DFT results

Crystal & System & Theory & Remark & Result \\
\hline
bare (0001) face of ruthenium & reaction Hf(OtBu)4 → Hf(OtBu)3* + OtBu* (Hf(OtBu)4 = tetrakis(tert-butoxo)hafnium) at a full inhibitor layer of ethanol (bound by EtOH → C2H5O* + ½ H2; 5.7 per nm²), less one molecule per cell,, 1.57 nm² surface unit cell & r2SCAN+rVV10 & not checked against measurements; from a constrained structure, not a true saddle; the inhibitors move aside, over an unknown barrier & transition-state energy relative to the separated reactants 2.37 eV; transition-state energy relative to the adsorbed state 3.27 eV; transition-state energy difference between the inhibited and uninhibited surfaces (inhibited − uninhibited, each at its best site) 4.81 eV \\
a-Al$_{2}$O$_{3}$ (7.2 OH/nm²) & reaction [C5H7O2]* + HfCl4 → Cl* + [C5H7O2]HfCl3* at a full inhibitor layer of acetylacetone (enol) (bound by Hacac + OH* → C5H7O2* + H2O; 3.6 per nm²), 1.11 nm² surface unit cell & ωB97M-V//r2SCAN+rVV10 & not checked against measurements; an unconfirmed saddle; one patch of a glass that a learned potential made; the slab has a lower form & transition-state energy relative to the separated reactants -0.46 eV; transition-state energy relative to the adsorbed state 1.28 eV \\